Within DFT (r2SCAN), rock-salt AlAs (Fm-3m) is found to have a bulk elastic modulus of 91 GPa. When AlAs (F-43m) is measured, the bulk modulus is 77.2 GPa. Sr4Hf3NbO12 (P-1) was studied in SevenNet-0 (machine-learned potential), where its bulk elastic modulus equals 150 GPa. Ni2Cu3Al5 (Cm) was studied in PET-OMat-S (machine-learned potential), where its bulk elastic modulus equals 125 GPa. MgCdZn2O4 (R3m) was studied in MACE-MPA-0 (machine-learned potential), where its bulk elastic modulus equals 107 GPa. Within PET-OMat-S (machine-learned potential), MnFeNi2 (P4mm) is found to have a bulk elastic modulus of 132 GPa. ZrSn3Si4S2O14 (Pm) was studied in MACE-MPA-0 (machine-learned potential), where its bulk elastic modulus equals 83 GPa. Within PET-OMAD-S (machine-learned potential), Cs2PbSnBrCl5 (P4/mmm) is found to have a bulk elastic modulus of 24 GPa. ScSi2TaO8 (I-4m2) was studied in DFT (LDA), where its bulk elastic modulus equals 246 GPa.